{"formula": "amine-functionalized monoclinic HfO2(001) bearing 3.8 bridging NH2 and 3.8 bridging OH groups per square nanometer", "case": "reaction Ru(EtCp)2 → Ru(EtCp)* + EtCp* (Ru(EtCp)2 = bis(ethylcyclopentadienyl)ruthenium), 1.06 nm² cell, gas at 10 Pa", "xc": "transition-state theory on HSE06-D3(BJ)//r2SCAN+rVV10", "remark": "r2SCAN+rVV10 missed its lab check on sticking probabilities; a lower path may exist; crowded by its periodic images; the product can fall back, so it assumes a further step that takes 1 s; the slab has a lower form; with estimated vibrations", "log10 of the net rate per site in s⁻¹ at 150 °C, ignoring competing reactions": -34.5, "log10 of the net rate per site in s⁻¹ at 250 °C, ignoring competing reactions": -30.5, "log10 of the net rate per site in s⁻¹ at 350 °C, ignoring competing reactions": -27.8, "log10 of the net rate per site in s⁻¹ at 450 °C, ignoring competing reactions": -25.8}
{"formula": "bare Pnma-NiSi(010) (b < a, c)", "case": "reaction Hf(NMe2)4 → C8H23HfN4* + H* (by C-H scission; Hf(NMe2)4 = tetrakis(dimethylamido)hafnium) at a full inhibitor layer of butanethiol (bound by BuSH → C4H9S* + H*; 4.4 per nm²), less one molecule per cell,, 1.13 nm² cell, gas at 10 Pa", "xc": "transition-state theory on optB88-vdW//r2SCAN+rVV10", "remark": "not checked against measurements; a product has no bond to the surface, and might desorb; assumes that the H is carried off; crowded by its periodic images; the inhibitors move aside, over an unknown barrier; the reference layer relaxed to a lower form; the slab has a lower form; with estimated vibrations", "log10 of the net rate per site in s⁻¹ at 150 °C, ignoring competing reactions": -20.2, "log10 of the net rate per site in s⁻¹ at 250 °C, ignoring competing reactions": -17.9, "log10 of the net rate per site in s⁻¹ at 350 °C, ignoring competing reactions": -16.3}
{"formula": "hydroxylated (-111) surface of monoclinic ZrO2, with 4.5 bridging OH groups per nm²", "case": "reaction [C6H5N]H* + Zr(NMe2)4 → [C6H5N]Zr(NMe2)3* + HNMe2 (Zr(NMe2)4 = tetrakis(dimethylamido)zirconium) at a full inhibitor layer of aniline (bound by aniline + OH* → C6H6N* + H2O; 2.3 per nm²), less one molecule per cell,, 1.33 nm² cell, gas at 10 Pa", "xc": "transition-state theory on optB88-vdW//r2SCAN+rVV10", "remark": "not checked against measurements; with estimated vibrations", "log10 of the net rate per site in s⁻¹ at 150 °C, ignoring competing reactions": -1.5, "log10 of the net rate per site in s⁻¹ at 250 °C, ignoring competing reactions": -0.8, "log10 of the net rate per site in s⁻¹ at 350 °C, ignoring competing reactions": -2.0}
{"formula": "dried amorphous SiO2, with strained, exposed Si and 1.4 free OH per nm²", "case": "reaction O-H* + Ru(tmm)(CO)3 → O-Ru(CO)3(tmm·H)* (Ru(tmm)(CO)3 = tricarbonyl(trimethylenemethane)ruthenium) at a full inhibitor layer of (dimethylamino)trimethylsilane (bound by SiMe3(NMe2) → SiC3H9* + C2H6N*; 0.7 per nm²), 1.45 nm² cell, gas at 10 Pa", "xc": "transition-state theory on r2SCAN+rVV10", "remark": "not checked against measurements; one patch of a glass that a learned potential made; the product can fall back, so it assumes a further step that takes 1 s; the slab has a lower form; with estimated vibrations", "log10 of the net rate per site in s⁻¹ at 150 °C, ignoring competing reactions": -6.7, "log10 of the net rate per site in s⁻¹ at 250 °C, ignoring competing reactions": -7.3, "log10 of the net rate per site in s⁻¹ at 350 °C, ignoring competing reactions": -8.3}
{"formula": "pristine Ru(0001)", "case": "reaction HfI4 → HfI3* + I* at a full inhibitor layer of acetic acid (bound by AcOH → C2H3O2* + ½ H2; 7.6 per nm²), less one molecule per cell,, 1.57 nm² cell, gas at 10 Pa", "xc": "transition-state theory on r2SCAN+rVV10", "remark": "not checked against measurements; from a constrained structure, not a true saddle; the top may be a constrained point on the way into the layer; with estimated vibrations", "log10 of the net rate per site in s⁻¹ at 250 °C, ignoring competing reactions": -1.8, "log10 of the net rate per site in s⁻¹ at 350 °C, ignoring competing reactions": -1.7}
{"formula": "bare TiN(100) slab", "case": "reaction Ru(tmm)(CO)3 → Ru(tmm)(CO)2* + CO* (Ru(tmm)(CO)3 = tricarbonyl(trimethylenemethane)ruthenium) at a full inhibitor layer of iodoethane (bound by EtI → C2H5* + I*; 1.7 per nm²), less one molecule per cell,, 1.78 nm² cell, gas at 10 Pa", "xc": "transition-state theory on optB88-vdW//r2SCAN+rVV10", "remark": "not checked against measurements; an unconfirmed saddle; its electronic state is in doubt; the product can fall back, so it assumes a further step that takes 1 s; with estimated vibrations", "log10 of the net rate per site in s⁻¹ at 150 °C, ignoring competing reactions": 3.0, "log10 of the net rate per site in s⁻¹ at 250 °C, ignoring competing reactions": 1.7, "log10 of the net rate per site in s⁻¹ at 350 °C, ignoring competing reactions": -0.6}
{"formula": "bare W(110)", "case": "reaction MoO2Br2 → MoO2Br* + Br* at a full inhibitor layer of (dimethylamino)trimethylsilane (bound by SiMe3(NMe2) → SiC5H14N* + ½ H2; 2.0 per nm²), 1.48 nm² cell, gas at 10 Pa", "xc": "transition-state theory on optB88-vdW//r2SCAN+rVV10", "remark": "not checked against measurements; a higher saddle may lie on the way; the product can fall back, so it assumes a further step that takes 1 s; with estimated vibrations", "log10 of the net rate per site in s⁻¹ at 250 °C, ignoring competing reactions": -2.3, "log10 of the net rate per site in s⁻¹ at 400 °C, ignoring competing reactions": -1.6, "log10 of the net rate per site in s⁻¹ at 550 °C, ignoring competing reactions": -1.1}
{"formula": "pristine Cu(111)", "case": "reaction Si(OH)(OtBu)3 → C12H27O4Si* + H* (by C-H scission; Si(OH)(OtBu)3 = tris(tert-butoxy)(hydroxy)silane), 1.48 nm² cell, gas at 10 Pa", "xc": "transition-state theory on optB88-vdW//r2SCAN+rVV10", "remark": "r2SCAN+rVV10 missed its lab check on sticking probabilities; assumes that the H is carried off; with estimated vibrations", "log10 of the net rate per site in s⁻¹ at 150 °C, ignoring competing reactions": -5.2, "log10 of the net rate per site in s⁻¹ at 250 °C, ignoring competing reactions": -4.4, "log10 of the net rate per site in s⁻¹ at 350 °C, ignoring competing reactions": -3.9, "log10 of the net rate per site in s⁻¹ at 450 °C, ignoring competing reactions": -3.6}
{"formula": "uncovered cubic TaN(100) in a distorted form", "case": "reaction Ru(dmbd)(CO)3 → C9H9O3Ru* + H* (by C-H scission, on the surface's metal atoms; Ru(dmbd)(CO)3 = tricarbonyl(2,3-dimethylbutadiene)ruthenium), 1.54 nm² cell, gas at 10 Pa", "xc": "transition-state theory on r2SCAN+rVV10", "remark": "this method missed its lab check on sticking probabilities; a structure isn't fully relaxed; assumes that the H is carried off; includes a rearrangement of the surface; its electronic state is in doubt; other bonds change too; the adsorbed molecule has a nearly broken bond; the ideal slab's distortion is peculiar to this cell; with estimated vibrations", "log10 of the net rate per site in s⁻¹ at 150 °C, ignoring competing reactions": -0.9, "log10 of the net rate per site in s⁻¹ at 250 °C, ignoring competing reactions": 1.8, "log10 of the net rate per site in s⁻¹ at 350 °C, ignoring competing reactions": 3.6, "log10 of the net rate per site in s⁻¹ at 450 °C, ignoring competing reactions": 4.0}
{"formula": "β-Si3N4(0001) with 6.0 Si-H and 6.0 NH per nm²", "case": "reaction Si-H* + Ru(dmbd)(CO)3 → Si-Ru(CO)3(dmbd·H)* (Ru(dmbd)(CO)3 = tricarbonyl(2,3-dimethylbutadiene)ruthenium), 1.50 nm² cell, gas at 10 Pa", "xc": "transition-state theory on r2SCAN+rVV10", "remark": "this method missed its lab check on sticking probabilities; the product can fall back, so it assumes a further step that takes 1 s; with estimated vibrations", "log10 of the net rate per site in s⁻¹ at 150 °C, ignoring competing reactions": -21.7, "log10 of the net rate per site in s⁻¹ at 250 °C, ignoring competing reactions": -20.2, "log10 of the net rate per site in s⁻¹ at 350 °C, ignoring competing reactions": -19.2, "log10 of the net rate per site in s⁻¹ at 450 °C, ignoring competing reactions": -18.4}
{"formula": "amorphous MoO3 with 4.1 OH per nm² (a model of molybdenum's native oxide), carrying the product of Ru(dmbd)(CO)3 → Ru(dmbd)(CO)2* + CO", "case": "reaction Ru(dmbd)(CO)2* + H2 → Ru(dmbd)(CO)(H2)* + CO, 1.46 nm² cell, gas at 10 Pa", "xc": "transition-state theory on HSE06-D3(BJ)//r2SCAN+rVV10", "remark": "not checked against measurements; from a constrained structure, not a true saddle; its electronic state is in doubt; one patch of a glass that a learned potential made; the precursor's own reaction is doubtful; with estimated vibrations", "log10 of the net rate per site in s⁻¹ at 150 °C, ignoring competing reactions": -11.1, "log10 of the net rate per site in s⁻¹ at 250 °C, ignoring competing reactions": -7.9, "log10 of the net rate per site in s⁻¹ at 350 °C, ignoring competing reactions": -5.8, "log10 of the net rate per site in s⁻¹ at 450 °C, ignoring competing reactions": -4.3}
{"formula": "pristine Mo(110)", "case": "reaction [C4H9S]* + MoCp2H2 → H* + [C4H9S]MoH(C5H5)2 (MoCp2H2 = bis(cyclopentadienyl)dihydridomolybdenum) at a full inhibitor layer of butanethiol (bound by BuSH → C4H9S* + ½ H2; 5.9 per nm²), 1.54 nm² cell, gas at 10 Pa", "xc": "transition-state theory on optB88-vdW//r2SCAN+rVV10", "remark": "not checked against measurements; a higher saddle may lie on the way; from a constrained structure, not a true saddle; the top may be a constrained point on the way into the layer; with estimated vibrations", "log10 of the net rate per site in s⁻¹ at 150 °C, ignoring competing reactions": -56.6, "log10 of the net rate per site in s⁻¹ at 250 °C, ignoring competing reactions": -46.0, "log10 of the net rate per site in s⁻¹ at 350 °C, ignoring competing reactions": -38.8}